Calculated properties

formula	space group	case	functional	result
CdO	No. 156	zinc-for-cadmium substitution (Zn_{Cd}) (site 2 of 6), 1 in every 24 substituted	r²SCAN	computed energy gap between occupied and unoccupied states 0.111 eV
chalcopyrite CdSiAs2	-	germanium-for-arsenic substitution (Ge_{As}), 1 in every 16 substituted	r2SCAN+D3(BJ)	ΔE_sub 1.4 eV
Ba2V3O9	P21	Ta substituting for V (site 2 of 3), 1 in 6	r²SCAN	net spin magnetic moment per cell 2 Bohr magnetons; maximum site-projected spin moment 0.770 Bohr magnetons
SrIr4Ga2Ge4(0 0 1) surface	No. 121	4.5 Å thick film	PBEsol	computed energy gap 0.0 eV
Hf3Zr2S5Se5	No. 8	free-standing 2D crystal, 1L	rev-vdW-DF2	formation energy -1.5 eV per atom
K2NaCrH6	No. 225	-	AM05	net magnetization 0.3 μ_B/atom
Sn3TeSe3	No. 11	neutral missing selenium atom (v_{Se}) (4-fold site), calculated in a cell of 28 atoms	HSE06	D(E) averaged from about 0.4 eV below to about 0.4 eV above E_F 0.263 states/eV per atom
Na2TiTeO6(11-20) surface	No. 148	5.4 Å thick film	HSE06	computed E_g^dir 4.226 eV